DFT results

With r²SCAN+U+rVV10, we obtain for NaNi3O6 (Cm) a bulk modulus B0 of 78 GPa.

With r²SCAN+U, we obtain for LiMgZnCoMn2O8 (P212121) a calculated density of 4.78 g/cc and an E_hull (compound itself excluded from the hull) of 2 meV atom⁻¹.

Calculations on Cs2AgCu2Fe2TaSe8 (P2) with r2SCAN yield a magnetization M of 0.0 μ_B/atom.

Calculations on a (105) slab of Ba3Cd2Sc2P2O5 (I4/mmm) with r2SCAN yield a valence band maximum below the vacuum level of 2.8 eV.

Calculations on Ba2OsC2 (Pnma) with r2SCAN yield a ΔEf of 0.0 eV/atom.

Calculations on Zn3AlAs3 (Cm) with r²SCAN+rVV10 yield a magnetization M of 0.0 μ_B/atom.

Calculations on Au5SbS4 (P1) with r²SCAN+rVV10 yield a calculated density of 9.09 g/cc, an E_hull (compound itself excluded from the hull) of 30 meV atom⁻¹ and a cohesive energy (E_coh) of 3.51 eV/atom.

Calculations on PdIn2Se4 (P4/mcc) with r²SCAN+rVV10 yield a ΔEf of -0.6 eV/atom.

Calculations on Eu3Cu2Se4 (P-3m1) with r2SCAN (remark: the magnetic order is undecided) yield a largest local moment of 6.86 μB, a saturation magnetization of 1.12 T, a magnitude of the spin polarization at the Fermi level of 100 % and a ferromagnetic stabilization energy relative to the lowest competing magnetic order of 0.0 meV per magnetic atom.

Calculations on PtSn3O5 (P21/c) with r²SCAN+rVV10 yield a magnetization M of 0.0 μ_B/atom.

Calculations on Mn5Ga2O8 (I-42m) with r²SCAN+U yield a bulk modulus B0 of 87 GPa.

Calculations on LiGeTe2 (R-3m) with r²SCAN+rVV10 yield a calculated density of 5.66 g/cc, an E_hull (compound itself excluded from the hull) of 78 meV atom⁻¹, a cohesive energy (E_coh) of 3.08 eV/atom and a DOS at the Fermi level of 0.29 per eV per atom. When LiGeTe2 (triclinic) is measured, the density is 4.9 g/cm³ (X-ray density).

With r2SCAN, we obtain for Fe2Ga2Ge3 (P-4m2) a largest local moment of 2.75 μB, a saturation magnetization of 0.40 T, a magnitude of the spin polarization at the Fermi level of 24 % and a ferromagnetic stabilization energy relative to the lowest competing magnetic order of -5 meV per magnetic atom.

With r2SCAN, we obtain for a (11-20) slab of β-TeO3 a valence band maximum below the vacuum level of 9.0 eV.

Calculations on La2Ni17 (R-3m) (double counting: fixed, bands: r2scan, kelvin: 600) with r²SCAN+DMFT at 600 K with a fixed double counting yield a relative DMFT spectral weight of the magnetic ions at the poorer gap edge (taken as 0 for no gap or a gap set by a wide band) of 0.00 %.

With PBEsol, we obtain for MgNi6Ga (P4/mmm) a ΔEf of -0.2 eV/atom.